Calculated properties

According to r2SCAN+rVV10, the BiSe2O5(OH) bilayer (remark: this method failed a lab check: normal stiffness) has a normal stiffness of 59.7 GPa/nm.
At the HSE06 level, F-43m cadmium sulfide (100)/F-43m copper(I) bromide (100), lattice match 2 (remark: not checked against measurements) shows a valence offset (film less substrate) of -1.58 eV and a conduction offset (film less substrate) of -1.65 eV.
At the r2SCAN+rVV10 with HSE06 band edges level, Cu3Au(111)/scheelite-type strontium molybdate (001) shows an electron barrier of 1.09 eV.
At the r2SCAN+rVV10 level, I4/mcm titanium diantimonide (112) on top of P-31m ditantalum nitride (11-2-1) shows a work of separation of 2.58 J/m², a shortest distance across of 2.19 Å and a contact potential of 0.17 eV.